Computed values

Q: What does binary-encounter-Bethe (BEB) theory on Hartree-Fock orbitals with an ωB97M-V threshold give for gaseous MoOF3 (name: trifluorooxomolybdenum) (remark: not checked against measurements; Hartree-Fock's electronic state may differ from DFT's)?
A: The electron-impact total ionization cross section (TICS) at 70 eV is 6.74 Å², the electron-impact total ionization cross section (TICS) at 100 eV is 7.34 Å², the electron-impact total ionization cross section (TICS) at 200 eV is 6.86 Å², the electron-impact total ionization cross section (TICS) at 500 eV is 4.59 Å² and the electron-impact total ionization cross section (TICS) at 1000 eV is 2.93 Å².

Task: estimate the binary-encounter-Bethe (BEB) theory on Hartree-Fock orbitals with an ωB97M-V threshold result for gaseous CuCl(NH3) (name: amminechlorocopper) (remark: not checked against measurements; its ionization threshold is unsure; Hartree-Fock's electronic state may differ from DFT's).
Answer: electron-impact total ionization cross section (TICS) at 70 eV 9.55 Å², electron-impact total ionization cross section (TICS) at 100 eV 9.59 Å², electron-impact total ionization cross section (TICS) at 200 eV 8.24 Å², electron-impact total ionization cross section (TICS) at 500 eV 5.33 Å² and electron-impact total ionization cross section (TICS) at 1000 eV 3.39 Å²

Q: What does binary-encounter-Bethe (BEB) theory on Hartree-Fock orbitals with an ωB97M-V threshold give for gaseous SeH(tBu) (name: (tert-butyl)hydridoselenium) (remark: not checked against measurements)?
A: The electron-impact total ionization cross section (TICS) at 70 eV is 15.2 Å², the electron-impact total ionization cross section (TICS) at 100 eV is 14.5 Å², the electron-impact total ionization cross section (TICS) at 200 eV is 11.2 Å², the electron-impact total ionization cross section (TICS) at 500 eV is 6.45 Å² and the electron-impact total ionization cross section (TICS) at 1000 eV is 3.87 Å².

Task: estimate the binary-encounter-Bethe (BEB) theory on Hartree-Fock orbitals with an ωB97M-V threshold result for gaseous ZnEt(OtBu) (name: (tert-butoxo)(ethyl)zinc) (remark: not checked against measurements).
Answer: electron-impact total ionization cross section (TICS) at 70 eV 20.0 Å², electron-impact total ionization cross section (TICS) at 100 eV 19.8 Å², electron-impact total ionization cross section (TICS) at 200 eV 16.3 Å², electron-impact total ionization cross section (TICS) at 500 eV 9.95 Å² and electron-impact total ionization cross section (TICS) at 1000 eV 6.18 Å²